Simulation summary

O8SiSnTi2 (space group Cmm2) was studied in PBE (remark: doubtful: it includes the strain energy of another functional's geometry), where its formation energy per atom equals -2.40 eV per atom.
Within PBE+U, BaScMnO4 (barium scandium manganese oxide) (space group Pnma) is found to have a formation energy per atom of -2.88 eV per atom.
Within MACE-MPA-0 (machine-learned potential), ZrHfO4 (zirconium hafnium oxide) (space group R-3m) is found to have a formation energy per atom of -3.55 eV per atom.
CCa2Hg2Te (space group P-6) was studied in PBE, where its formation energy per atom equals 0.02 eV per atom.
HgCdS2 (mercury cadmium sulfide) (space group P6_3mc) was studied in LDA, where its formation energy per atom equals -0.49 eV per atom.
Within PET-OMat-S (machine-learned potential), Sc4Te (scandium telluride) (space group P-42_1c) is found to have a formation energy per atom of -0.37 eV per atom.
As3Ga2In3Sb2 (space group R3m) was studied in PBEsol (remark: doubtful: it includes the strain energy of another functional's geometry), where its formation energy per atom equals -0.13 eV per atom.
Within PBE, W3Mo5N8 (tungsten molybdenum nitride) (space group P3m1) is found to have a formation energy per atom of -0.35 eV per atom.